| Crystal | Case | Theory | Remark | d(Cu–H) [angstrom] | Cu-Cu bond length (min) [angstrom] | Longest Cu–Cu bond length [angstrom] | d(Cu–Si_ads) [angstrom] |
|---|---|---|---|---|---|---|---|
| adsorbate-free Cu (100) facet | surface Cu atom (bonded to H and 8 Cu, and to Si of the adsorbate; 0.1 Å above the adsorbate-free surface's top heavy atom; one of 2 alike) beside the adsorbed product of the step SiH2Cl2 → SiH2Cl* + Cl*, coverage 0.99 per nm² | r2SCAN+rVV10 | the product may have lower forms | 1.67 | 2.45 | 2.75 | 2.37 |